Simulation summary

compound	system	theory	remark	result
CH$_{3}$CH(CH$_{3}$)OH/Mo(110) with 2.3 acac nm⁻² preadsorbed	1.75 nm² cell, acac: acetylacetonate	optB88-vdW//rev-vdW-DF2	the same calculation in rev-vdW-DF2 missed its lab check on clean surfaces; the layer has a lower arrangement that the search missed	adsorbate binding energy (negative = attractive) -0.66 eV
Ir(hfac)(CO)2 adsorbed on Ir(211) precovered with 2.2 B per nm²	1.82 nm² cell, hfac: hexafluoroacetylacetonate	RPBE//rev-vdW-DF2	the same calculation in rev-vdW-DF2 missed its lab check on clean surfaces	adsorbate binding energy (negative = attractive) -1.62 eV
H2O adsorbed on Ru(0001) precovered with 2.9 CH2CHCH2 per nm²	1.02 nm² cell	rev-vdW-DF2	this method missed its lab check on clean surfaces	adsorbate binding energy (negative = attractive) -0.45 eV
N$_{2}$ adsorbed on hydroxylated m-HfO$_{2}$(001), 7.6 bridging OH nm⁻²	non-dissociative adsorption, θ = 0.95 nm⁻²	rev-vdW-DF2//r2SCAN+rVV10	not checked against measurements	electronic adsorption energy ΔE$_{ads}$, exothermic negative -0.17 eV
HCHO on Cl/Rh(111) at an Cl precoverage of 6.0 atoms/nm²	supercell area of 1.01 nm²	optB88-vdW//rev-vdW-DF2	the same calculation in rev-vdW-DF2 missed its lab check on clean surfaces	adsorbate binding energy (negative = attractive) -0.72 eV; ΔΔE_ads vs. clean surface (positive = weaker binding) 0.39 eV